According to ωB97M-V//r2SCAN+rVV10, the reaction N-H* + Hf(OiPr)4 → N-Hf(OiPr)3* + iPrOH (Hf(OiPr)4 = tetraisopropoxohafnium) at a full inhibitor layer of acetylacetone (enol) (bound by Hacac + NH2* → C5H7O2* + NH3; 3.4 per nm²) on amorphous Si<sub>3</sub>N<sub>4</sub> film surface with NH<sub>2</sub> and NH site densities of 4.3 and 4.3 nm⁻², respectively (A = 1.16 nm² per cell) (remark: not checked against measurements; crowded by its periodic images; from a constrained structure, not a true saddle; its edge-sharing tetrahedra may be unusually reactive; one patch of a glass that a learned potential made; the slab has a lower form) has an activation barrier from the adsorbed state of 5.35 eV.

According to optB88-vdW//rev-vdW-DF2, the surface reaction CH<sub>3</sub>CH(CH<sub>3</sub>)O_ads → CH<sub>3</sub>C(CH<sub>3</sub>)O_ads + H_ads on single-crystal Ir(111) (remark: not checked against measurements) has a reaction energy E<sub>rxn</sub>, non-interacting separate adsorbates of -0.19 eV.

According to ωB97M-V//r2SCAN+rVV10, the reaction aniline → NHPh* + H* (by N-H scission, opening one of the surface's Si-Ge bonds) on Si0.5Ge0.5(100)-(2×1), with one H on each dimer atom (1.22 nm² cell) (remark: r2SCAN+rVV10 missed its lab check on barriers; one random arrangement of the alloy) has an activation barrier from the adsorbed state of 0.92 eV and an E<sub>TS</sub> − E(separated reactants) of 0.43 eV.

According to RPBE on r2SCAN+rVV10 geometries, an orthorhombic (Pca2_1) Hf<sub>0.5</sub>Zr<sub>0.5</sub>O<sub>2</sub>(111) ferroelectric capacitor with Ru(0001) electrodes at zero bias (8 cation layers, ordered alloy, hcp Ru strained to match the film, abrupt interfaces, single domain, polarization referenced to cubic fluorite) (remark: not checked against measurements) has a normal component of the electric field within the film (negative if directed against the polarisation) of 1.0 MV/cm.

According to ωB97M-V without VV10//ωB97X-D3(BJ), gaseous InBrI (name: bromoiodoindium) (remark: not checked against measurements) has an α<sub>iso</sub> (static, electronic) of 15.5 Å3.

At the PBEsol (partly with r2SCAN force constants) + T-matrix and Boltzmann transport level, an interstitial Fe atom in carbon [Fd-3m] (q = -1, S = 1/2, no scattering by free electrons or holes) (remark: the same calculation in r2SCAN missed its lab check on dopants that give free carriers; leaves out scattering by the defect's spin or reorientation; rough, as it's largely extrapolated to long waves; rough, as its spin state depends on the k-points; sensitive to a small gap between the defect's levels) shows a κ<sub>lat</sub>(300 K) at a defect concentration of 1×10²¹ cm⁻³ of 79.0 W/mK.

According to ωB97M-V/SMD//B3LYP-D4, the breaking of the Ge-Sn bond in a cluster model of GeSn, GeH<sub>3</sub>-SnH<sub>3</sub>, on reaction with HF<sub>2</sub>⁻ in the aqueous phase (direct reaction in 1 M etchant without forming an adduct, 3 extra explicit solvent waters) (remark: this method missed its lab check) has a ΔG‡ at 25 °C (maximum rise in G from the reactants or any prior minimum) of 123.9 kJ/mol, a base-10 logarithm of the per-bond Eyring rate in s⁻¹ at 25 °C and an etchant concentration of 1 mol L⁻¹ of -8.9 and a log10 of the dilute-limit bimolecular TST rate constant per bond in M⁻¹ s⁻¹ at 25 °C of -8.9.

According to CCSD(T)//ωB97X-D3(BJ), the dissociation of SiF<sub>3</sub> into SiF<sub>2</sub> and F in the gas phase (remark: not checked against measurements) has a ΔE<sub>diss</sub>(0 K) of 4.50 eV.

At the B3LYP-D4/C-PCM level, the intermediate in the aqueous cleavage of the Al-O bond of Al(OH)2(H2O)-OSi(OH)3 (a cluster model of a silicate of Al) by HBr (3 further explicit waters, etchant at 1 mol/L, its parts already together, a path on which the metal first binds the new group; at this point: with the bond whole and a new group other than water on the metal) shows an interatomic distance r(Al-O) for the bond to the departing group of 1.968 Å, an interatomic distance between Al and Br in the new bond of 2.588 Å and an angle between the newly bound group and the leaving group at the reaction center of 173 deg.

At the RPBE//r2SCAN+rVV10 level, the etch step (*O)Si(CH3)3 + HCl(g) → *OH + SiCl(CH3)3(g) (HCl breaking the last Si-O back bond) on trimethylsilylated α-cristobalite SiO<sub>2</sub>(101) with 2.4 OSiMe3 and 2.4 OH per nm² (surface area of 1.63 nm² per cell) (remark: not checked against measurements) shows a binding energy of the reactant on the surface before reaction (negative if bound) of 0.02 eV, a reaction energy ΔE = E(separated products) − E(separated reactants) of -1.22 eV, a ΔE<sub>rxn</sub> (separated reactants → adsorbed products, before desorption) of -0.90 eV and an energy of the desorbed gaseous product relative to its adsorbed state of -0.32 eV.

At the RPBE on rescaled rev-vdW-DF2 geometries level, a single O-for-Ni substitution 1.6 Å under the mixed Ni–Si termination of NiSi(010) (unit cell with b < a < c, O leaves the site during geometry optimization) (remark: the same calculation in rev-vdW-DF2 missed its lab check on pure metals) shows an E<sub>sub</sub> (O vs. H<sub>2</sub>O(g) − H<sub>2</sub>(g), Ni vs. FM solid Ni) of 0.57 eV and an E<sub>seg</sub> (vs. equivalent site 5.0 Å deep, negative when this site is preferred) of -2.11 eV.

According to HSE06-D3(BJ)//r2SCAN+rVV10, the reaction Zn* + 2 iPrOH(g) → Zn vacancy holding 2 H + Zn(OiPr)2(g) at a top Zn atom (originally bonded to 3 O) on ZnO(10-10) (wurtzite, P6_3mc, bare surface) (surface area of 1.34 nm² per cell) (remark: r2SCAN+rVV10 missed its lab check on which materials etch) has a total reaction energy per atom removed of 0.90 eV.

According to DLPNO-CCSD(T)/CBS//B3LYP-D4 plus ωB97M-V/SMD solvation with no outer waters and a literature proton hydration energy, the aqueous equilibrium [PtCl(H2O)3]⁺ ⇌ [PtCl(OH)(H2O)2] + H⁺ (remark: the same calculation in ωB97M-V/SMD missed its lab check; the method's mean absolute error on like measurements is 4.4 log units) has a negative base-10 logarithm of the acid dissociation constant at 25 °C of 0.7.

According to harmonic transition-state theory on RPBE//rev-vdW-DF2, the reaction cyclo[C(CH2CH3)(SiH3)CHCHCHCH]* → cyclo[C(CH2CH3)(SiH2)CHCHCHCH]* + H* on Ni-terminated δ-Ni2Si(100) (axes b < a < c) (remark: it probably has a faster way to split) has a log10(k<sub>f</sub>/s⁻¹) at 200 °C of 13.0, a log10(k<sub>f</sub>/s⁻¹) at 300 °C of 13.1, a log10(k<sub>f</sub>/s⁻¹) at 400 °C of 13.1, a log10 of the reverse rate constant in s⁻¹ at 300 °C, per site at unit coverages of 11.6 and a log10 of the reaction probability per incident gas molecule at 300 °C of 0.0.

According to r2SCAN, an O atom (neighbours Zn at 2.09 Å (which has 4 O), In at 2.10 Å (5 O), In at 2.12 Å (6 O), Zn at 2.16 Å (4 O); 2.45 Å from the defect) at an O vacancy holding one H (charge -1; as H on metal; the missing O was bonded to 1 In and 2 Zn; nearest metals Zn at 1.8 Å, Zn at 2.0 Å, In at 2.2 Å, In at 3.2 Å and Zn at 3.3 Å) in amorphous In-Zn-O with In:Zn = 1:2 (remark: such values missed their lab check; a learned potential made the glass; it may ionize in a larger cell; metals trap two of the electrons, and in HSE06 such forms are almost never as stable as charge +1; the sign means little, as η is near 1) has a ¹⁷O quadrupole coupling C_Q (eQV_zz/h) of 1.48 MHz and an electric field gradient asymmetry parameter of 0.99.

At the rev-vdW-DF2 on r2SCAN+rVV10 geometries level, one Cl<sub>2</sub> molecule on suspended single-layer h-BN with a tetravacancy (one N plus its three neighbors) whose 6 edge atoms are substituted with O (remark: r2SCAN+rVV10 missed its lab check on the few such cases measured) shows an adsorption energy E<sub>ads</sub> in the physisorbed state (negative when bound) of -0.265 eV and an energy at the minimum within the aperture relative to the separated gas and sheet of 1.26 eV.